Simulation summary

At the r2SCAN+rVV10 level, Fe(C₄H₈O₂)Cl₂·2H₂O (P2₁/c, monoclinic) shows a bulk modulus of 18 GPa.
At the derived from DFT (r2SCAN) level, ordered Mg₀.₈Hg₀.₂S (R3m, rhombohedral) shows a band gap of the r2SCAN run from which G0W0 starts of 1.71 eV.
At the DFT (r2SCAN) level, the (211) CoFe₃ surface (P4/mmm, tetragonal) shows a surface energy of 2.88 J/m².
At the hybrid DFT (HSE06) level, LaCd3As3 (P63/mmc) shows a calculated least direct gap of 0.93 eV.
According to r2SCAN+D4, P₄O₆S₄ (I4̄c2, tetragonal) has a density of 2.15 g/cm³ and an energy above competing phases of 27 meV/atom.
At the r2SCAN+rVV10 level, SbS (P-3m1) shows a shear modulus of 19 GPa and a Young's modulus of 47 GPa.
At the r2SCAN+rVV10 level, the (102) surface of AgFe2InTe4 (I-42m) shows an ionization potential of 4.92 eV.
At the r2SCAN+rVV10, harmonic level, Hf₃GeO₈ (I4̄2m, tetragonal) shows a lowest optical phonon at Γ (negative if imaginary) by r2SCAN of 93 cm⁻¹, a highest phonon at Γ without the LO shift by r2SCAN of 776 cm⁻¹, a lowest phonon among the waves that double the cell (negative if imaginary) by r2SCAN of 32 cm⁻¹, a most imaginary phonon (negative, or 0 if there is none) by r2SCAN of 0 cm⁻¹, a top of the phonon spectrum by r2SCAN of 810 cm⁻¹ and a mean phonon frequency by r2SCAN of 390 cm⁻¹.
According to DFT (r2SCAN), CdCu₄Pd₁₅ (P4/mmm, tetragonal) has a density of 11.26 g/cm³, an energy above competing phases of 8 meV/atom, a cohesive energy of 4.00 eV/atom and a states at Fermi level of 1.07 per eV per atom.
At the G0W0@r2SCAN level, SnHf₃O₈ (P2, monoclinic) shows a calculated excess of the least direct gap over the band gap by G0W0, before the exciton of 0.13 eV.
According to DFT (r2SCAN), the (112) surface of Co8Pt3 (C2/m) has a surface energy of 2.08 J/m².
According to hybrid DFT (HSE06), AlCuSeS (Pmm2, orthorhombic) has a calculated band gap of 2.26 eV.
According to r2SCAN+rVV10, Cd5TeSe4 (P3m1) has a net moment of 0.00 μB per atom.
According to DFT (r2SCAN), AuBe5-type Ni₅Zr has a largest atomic moment of 0.72 μB, a magnetisation of 0.25 T, a size of the spin polarisation at Fermi level of 60 % and a lead of parallel spins over the best other order of 67.1 meV per magnetic atom.
At the DFT (r2SCAN) level, the (210) surface of MnGa4 (Pnnm) shows a work function of 4.33 eV.
At the DFT (r2SCAN) level, the (103) surface of ScRh2Si2 (I4/mmm) shows a surface energy of 1.78 J/m².
According to hybrid DFT (HSE06), ZnTaO3 (P-1) has a calculated band gap of 2.68 eV.
At the DFT (r2SCAN) level, PtFe₁₅ (Pm3̄m, cubic) shows a shear modulus of 67 GPa and a Young's modulus of 178 GPa.
At the hybrid DFT (HSE06) level, Y₅KS₈ (C2/m, monoclinic) shows an energy of formation of -2.23 eV per atom.
At the DFT (r2SCAN) level, YNiSi (Pnma) shows a bulk modulus of 116 GPa.
At the HSE06+D3 level, AgTlS (Pnma, orthorhombic) shows a volume of 21.4 Å³ per atom.
According to DFT (r2SCAN), MnMgN₂ (R3̄m, rhombohedral) has a largest atomic moment of 2.56 μB, a magnetisation of 0.00 T and a lead of parallel spins over the best other order of -38 meV per magnetic atom.
According to DFT (r2SCAN), GaLi₅F₈ (P4₃32, cubic) has a calculated band gap of 7.49 eV.
According to DFT (r2SCAN), ordered Ta₃W₁.₅Mo₀.₅ (P2₁/m, monoclinic) has a volume of 17.0 Å³ per atom.